formula  symmetry  theory  remark  ratio of largest to smallest principal lattice thermal conductivity at 300 K from the phonon Boltzmann equation at the HSE06 level  lowest principal lattice thermal conductivity (LTC) at 300 K from an HSE06 phonon BTE calculation [W/m-K]  average κ_L at 300 K (HSE06, BTE) [W/m-K]  average lattice thermal conductivity at 300 K for a grain size of 20 nm (HSE06) [W/m-K]
InAsTe3  P21/m, monoclinic  Boltzmann equation in the hybrid HSE06+D3  without scattering by electrons, k-mesh untested  2.65  0.78  1.49  0.833